First-principles data

Calculations on KYAs2O7 in C2, monoclinic with r2SCAN+rVV10 yield a ΔHf of -2.19 eV/atom. With r2SCAN+rVV10, we obtain for SeI2 in P4/mmm, tetragonal a ΔHf of 0.17 eV/atom. With r2SCAN+rVV10, we obtain for KNbCl6 in R-3, rhombohedral a ΔHf of -1.77 eV/atom. With DFT-PBEsol, we obtain for LiMgPdZn in F-43m, cubic a ΔHf of -0.46 eV/atom.